crystal	case	theory	I–Br interatomic distance [angstrom]
gaseous IBr⁺	doublet, cation of: iodine monobromide	ωB97X-D3(BJ)	2.357